Crystal & Space group & Method & Calculated Eg [eV] & experimental value \\
\hline
ordered Ge0.375Si0.625 & Pmm2 & revPBE & 0.46 & - \\
perovskite cesium cadmium fluoride & - & HSE06+D3(BJ) & 5.31 & - \\
Na2PdI6 & I4/mmm & vdW-DF-C09 & 0.00 & - \\
molybdenum diselenide & Pa-3 & SCAN & 0.00 & MoSe2 (2H, P63/mmc): band gap = 1.1 eV (indirect, bulk) \\